MnFeVO5 in Pnma, #62 by r²SCAN+U -> maximum magnetic moment on an individual atom 3.94 μB, magnetization 0.00 T, ferromagnetic stabilization energy relative to the lowest competing magnetic order -110 meV per magnetic atom
Sr2Mg10Hg2Pb7 in I4mm, #107 by DFT-r2SCAN -> volume 28 Å3/atom
alpha-B2O3 in P3121 by r²SCAN0 -> calculated minimum direct energy gap 10.17 eV, density ρ 2.57 g/cm3, formation energy with respect to competing phases -1962 meV/atom [experiment: density 2.56 g/cm³ (B2O3-I (hexagonal))]
ZnPtO2 in P42/mmc, #131 by DFT-r2SCAN -> volume 12 Å3/atom
Mn2Au3Sb3 in F-43m, #216 by r²SCAN+rVV10 -> density ρ 9.87 g/cm3, formation energy with respect to competing phases 124 meV/atom, cohesive energy Ec 3.42 eV/atom, electronic DOS g(EF) 0.23 per eV per atom
Na2NbSe3 in P63/mcm, #193, bands: r2scan, kelvin: 600 by r²SCAN+DMFT on the frontier bands at 600 K -> instantaneous on-site magnetic moment along a single axis from dynamical mean-field theory applied to the frontier bands 1.02 μB
InSn3Sb in R3m, (11-23) surface by r²SCAN+rVV10 -> surface energy γ 0.7 J m⁻²
FeNiIr2 in I-4m2, (112) surface by DFT-r2SCAN -> surface energy γ 2.2 J m⁻²